Computed values

According to r2SCAN+D3(BJ), rock-salt AsEr has a magnetic moment of 1.45 μB/atom.